formula & case & method & remark & smallest eigenvalue of the on-site force-constant matrix of H [eV/Å²] & on-site force constant of H along the intermediate principal axis [eV/Å²] & maximum principal value of the onsite force-constant tensor Φ$_{ii}$ of the hydrogen atom [eV/Å²] \\
\hline
SeZn & point defect $\mathrm{H_{i}}$, in the q = +1 charge state & r2SCAN meta-GGA & rough, as an atom is too loosely held to be harmonic & 0.4 & 0.4 & 19.4 \\